DFT results

single Sr atom on free-standing monolayer 1H-WS₂ with a V_WS3 vacancy complex (one W and three neighbouring S, cut from the upper face), adsorbed from above, 77-atom sheet supercell by r2SCAN+rVV10 => highest filled level relative to the vacuum (on the atom's side) -4.45 eV, lowest empty level relative to the vacuum (on the atom's side) -3.92 eV